AsS9Sb2Tl9 (P3m1), biaxially strained by +1% in the (11-20) plane by RPBE => calculated band gap 1.65 eV
Mo3Se8W (Pmm2) by DFT (PBEsol) => calculated band gap 0.87 eV
Sc3TaO7 (C2221) by HSE06 hybrid DFT => calculated band gap 4.97 eV
O6SnSr2Ti (P4mm), biaxially strained by +1.5% in the (001) plane by DFT-LDA => calculated band gap 3.01 eV